| compound | symmetry | theory | lowest optical phonon frequency at Γ (imaginary shown as negative) [cm^-1] |
|---|---|---|---|
| In$_{2}$AgLiTe$_{4}$ | I$\bar{4}$ | PET-OMAD-S (machine-learned potential) | 37.65 |